First-principles data

Task: estimate the r2SCAN on HSE06 geometries result for a N_O center in α-aluminum oxide (R-3c, rhombohedral) (charge +2, spin 1/2, about C1 symmetry, nucleus: Al with 5 O at 1.75 to 2.08 Å and 1 N at 2.06 Å, 2.06 Å from the atom with the most spin) (remark: the isotropic part lacks core polarization).
Answer: ²⁷Al isotropic hyperfine coupling constant -10.7 MHz and ²⁷Al anisotropic hyperfine constant b (A∥ = a + 2b) 1.59 MHz